Calculated properties

Q: What does MACE-MPA-0 (machine-learned potential) give for CoNiCuSn [P2$_1$/m]?
A: The volume per atom is 13.3 Å³/atom.